DFT results

1. an isolated pair of neutral Cr and Ta atoms, lowest electronic state found, spin-unrestricted: scalar-relativistic ωB97M-V (remark: unlike r2SCAN's) net number of unpaired electrons at 0.4 Å 1
2. two-atom system of uncharged Ag and Hf in free space, lowest-energy spin-unrestricted solution found: scalar-relativistic ωB97M-V (remark: unlike r2SCAN's) net number of unpaired electrons at 0.7 Å 3, net number of unpaired electrons at 1.8 Å 1, net number of unpaired electrons at 2 Å 1, net number of unpaired electrons at 2.2 Å 1
3. two-atom system of uncharged Ti and Au in free space, lowest-energy spin-unrestricted solution found: scalar-relativistic r2SCAN net number of unpaired electrons at 0.7 Å 3, net number of unpaired electrons at 0.8 Å 3, net number of unpaired electrons at 0.9 Å 3, net number of unpaired electrons at 1 Å 3, net number of unpaired electrons at 1.1 Å 3, net number of unpaired electrons at 1.2 Å 3
4. an isolated pair of neutral Ar and Tl atoms, lowest electronic state found, spin-unrestricted: scalar-relativistic r2SCAN net number of unpaired electrons at 1.3 Å 1, net number of unpaired electrons at 1.4 Å 1, net number of unpaired electrons at 1.5 Å 1, net number of unpaired electrons at 1.6 Å 1, net number of unpaired electrons at 1.8 Å 1, net number of unpaired electrons at 2 Å 1
5. an isolated pair of neutral As and Ta atoms, lowest electronic state found, spin-unrestricted: scalar-relativistic PBE0 (remark: unlike r2SCAN's) net number of unpaired electrons at 2.2 Å 0.00
6. two-atom system of uncharged Cl and Sr in free space, lowest-energy spin-unrestricted solution found: scalar-relativistic Hartree-Fock (remark: unlike r2SCAN's) net number of unpaired electrons at 1.2 Å 3
7. two-atom system of uncharged Ar and Pt in free space, lowest-energy spin-unrestricted solution found: scalar-relativistic MP2 (remark: unlike r2SCAN's) net number of unpaired electrons at 2.4 Å 0.00, net number of unpaired electrons at 2.6 Å 0.00
8. two-atom system of uncharged S and Mo in free space, lowest-energy spin-unrestricted solution found: scalar-relativistic MP2 (remark: unlike r2SCAN's) net number of unpaired electrons at 0.9 Å 0.00, net number of unpaired electrons at 1.5 Å 2, net number of unpaired electrons at 1.6 Å 2
9. two-atom system of uncharged Ca and Hf in free space, lowest-energy spin-unrestricted solution found: scalar-relativistic LDA (remark: unlike r2SCAN's) net number of unpaired electrons at 1.1 Å 4, net number of unpaired electrons at 1.8 Å 0.00, net number of unpaired electrons at 2 Å 0.00, net number of unpaired electrons at 2.2 Å 0.00
10. two-atom system of uncharged B and Ta in free space, lowest-energy spin-unrestricted solution found: scalar-relativistic CCSD(T) (remark: unlike r2SCAN's) net number of unpaired electrons at 0.25 Å 2, net number of unpaired electrons at 0.35 Å 2, net number of unpaired electrons at 0.7 Å 2, net number of unpaired electrons at 0.8 Å 2, net number of unpaired electrons at 1.8 Å 2
11. two-atom system of uncharged Br and Tl in free space, lowest-energy spin-unrestricted solution found: scalar-relativistic Hartree-Fock (remark: unlike r2SCAN's) net number of unpaired electrons at 0.45 Å 2, net number of unpaired electrons at 0.5 Å 2, net number of unpaired electrons at 0.7 Å 0.00
12. two-atom system of uncharged Br and Nb in free space, lowest-energy spin-unrestricted solution found: scalar-relativistic r2SCAN net number of unpaired electrons at 0.35 Å 0.00, net number of unpaired electrons at 0.4 Å 0.00, net number of unpaired electrons at 0.45 Å 0.00, net number of unpaired electrons at 0.5 Å 2, net number of unpaired electrons at 0.6 Å 0.00, net number of unpaired electrons at 0.7 Å 0.00
13. two-atom system of uncharged Al and Cd in free space, lowest-energy spin-unrestricted solution found: scalar-relativistic r2SCAN net number of unpaired electrons at 0.5 Å 1, net number of unpaired electrons at 0.6 Å 1, net number of unpaired electrons at 0.7 Å 1, net number of unpaired electrons at 0.8 Å 3, net number of unpaired electrons at 0.9 Å 3, net number of unpaired electrons at 1 Å 3
14. two-atom system of uncharged Co and Te in free space, lowest-energy spin-unrestricted solution found: scalar-relativistic r2SCAN net number of unpaired electrons at 0.8 Å 1, net number of unpaired electrons at 0.9 Å 1, net number of unpaired electrons at 1 Å 1, net number of unpaired electrons at 1.1 Å 1, net number of unpaired electrons at 1.2 Å 3, net number of unpaired electrons at 1.3 Å 3
15. an isolated pair of neutral Zr and Pd atoms, lowest electronic state found, spin-unrestricted: scalar-relativistic r2SCAN net number of unpaired electrons at 0.3 Å 2, net number of unpaired electrons at 0.35 Å 2, net number of unpaired electrons at 0.5 Å 4, net number of unpaired electrons at 0.6 Å 4, net number of unpaired electrons at 0.8 Å 2, net number of unpaired electrons at 0.9 Å 2
16. two-atom system of uncharged Ru and Pb in free space, lowest-energy spin-unrestricted solution found: scalar-relativistic r2SCAN net number of unpaired electrons at 1 Å 2, net number of unpaired electrons at 1.1 Å 2, net number of unpaired electrons at 1.2 Å 2, net number of unpaired electrons at 1.3 Å 0.00, net number of unpaired electrons at 1.4 Å 0.00, net number of unpaired electrons at 1.5 Å 0.00
17. two-atom system of uncharged Tc and Ag in free space, lowest-energy spin-unrestricted solution found: scalar-relativistic r2SCAN net number of unpaired electrons at 2.4 Å 4
18. an isolated pair of neutral C and V atoms, lowest electronic state found, spin-unrestricted: scalar-relativistic LDA (remark: unlike r2SCAN's) net number of unpaired electrons at 0.5 Å 1, net number of unpaired electrons at 0.9 Å 1
19. two-atom system of uncharged Sn and Cs in free space, lowest-energy spin-unrestricted solution found: scalar-relativistic LDA (remark: unlike r2SCAN's) net number of unpaired electrons at 0.35 Å 1, net number of unpaired electrons at 2.6 Å 1
20. two-atom system of uncharged Ne and S in free space, lowest-energy spin-unrestricted solution found: scalar-relativistic r2SCAN net number of unpaired electrons at 2.6 Å 2, net number of unpaired electrons at 2.8 Å 2
21. isolated Ta⁰–Ta⁰ atom pair, lowest-energy spin-unrestricted solution found: scalar-relativistic r2SCAN net number of unpaired electrons at 1 Å 0.00, net number of unpaired electrons at 1.1 Å 0.00, net number of unpaired electrons at 1.2 Å 0.00, net number of unpaired electrons at 1.3 Å 0.00, net number of unpaired electrons at 1.4 Å 0.00, net number of unpaired electrons at 1.5 Å 0.00
22. an isolated pair of neutral B and Rb atoms, lowest electronic state found, spin-unrestricted: scalar-relativistic r2SCAN net number of unpaired electrons at 1.5 Å 2, net number of unpaired electrons at 1.6 Å 2, net number of unpaired electrons at 1.8 Å 2, net number of unpaired electrons at 2 Å 2, net number of unpaired electrons at 2.2 Å 2, net number of unpaired electrons at 2.4 Å 2
23. two-atom system of uncharged C and As in free space, lowest-energy spin-unrestricted solution found: scalar-relativistic r2SCAN net number of unpaired electrons at 0.9 Å 1, net number of unpaired electrons at 1 Å 1, net number of unpaired electrons at 1.1 Å 1, net number of unpaired electrons at 1.2 Å 1, net number of unpaired electrons at 1.3 Å 1, net number of unpaired electrons at 1.4 Å 1
24. two-atom system of uncharged C and Tc in free space, lowest-energy spin-unrestricted solution found: scalar-relativistic Hartree-Fock (remark: unlike r2SCAN's) net number of unpaired electrons at 0.8 Å 3, net number of unpaired electrons at 1 Å 3, net number of unpaired electrons at 1.1 Å 3, net number of unpaired electrons at 1.2 Å 3
25. two-atom system of uncharged Cu and In in free space, lowest-energy spin-unrestricted solution found: scalar-relativistic LDA (remark: unlike r2SCAN's) net number of unpaired electrons at 0.45 Å 0.00, net number of unpaired electrons at 1.5 Å 0.00
26. two-atom system of uncharged Be and Cs in free space, lowest-energy spin-unrestricted solution found: scalar-relativistic MP2 (remark: unlike r2SCAN's) net number of unpaired electrons at 0.45 Å 1, net number of unpaired electrons at 0.5 Å 1
27. two-atom system of uncharged Ge and Cs in free space, lowest-energy spin-unrestricted solution found: scalar-relativistic r2SCAN net number of unpaired electrons at 1.4 Å 1, net number of unpaired electrons at 1.5 Å 1, net number of unpaired electrons at 1.6 Å 1, net number of unpaired electrons at 1.8 Å 1, net number of unpaired electrons at 2 Å 1, net number of unpaired electrons at 2.2 Å 1
28. an isolated pair of neutral Ne and Hf atoms, lowest electronic state found, spin-unrestricted: scalar-relativistic CCSD(T) (remark: less sure, as one determinant describes the pair poorly; unlike r2SCAN's) net number of unpaired electrons at 0.9 Å 2
29. two-atom system of uncharged F and Cr in free space, lowest-energy spin-unrestricted solution found: scalar-relativistic Hartree-Fock (remark: unlike r2SCAN's) net number of unpaired electrons at 0.9 Å 3
30. two-atom system of uncharged Pd and I in free space, lowest-energy spin-unrestricted solution found: scalar-relativistic r2SCAN net number of unpaired electrons at 1.4 Å 1, net number of unpaired electrons at 1.5 Å 1, net number of unpaired electrons at 1.6 Å 1, net number of unpaired electrons at 1.8 Å 1, net number of unpaired electrons at 2 Å 1, net number of unpaired electrons at 2.2 Å 1
31. two-atom system of uncharged Ni and W in free space, lowest-energy spin-unrestricted solution found: scalar-relativistic r2SCAN net number of unpaired electrons at 1.4 Å 4, net number of unpaired electrons at 1.5 Å 4, net number of unpaired electrons at 1.6 Å 4, net number of unpaired electrons at 1.8 Å 4, net number of unpaired electrons at 2 Å 4
32. an isolated pair of neutral Cu and Hg atoms, lowest electronic state found, spin-unrestricted: scalar-relativistic LDA (remark: unlike r2SCAN's) net number of unpaired electrons at 1 Å 1